First-principles data

r2SCAN on r2SCAN+rVV10 geometries predicts that a surface Ir atom (bonded to H and 9 Ir; level with the adsorbate-free surface's top heavy atom; one of 2 alike) beside reacted SiH2Cl2 (split into Cl2Si (on Ir) and 2 × H (on Ir)) on bare Ir(111) (coverage 0.98 per nm²) (remark: other products may be lower) has a Bader charge of Ir (ground state) of -0.05 e and a Bader charge of Ir (with the core hole, counting its charge) of -0.20 e.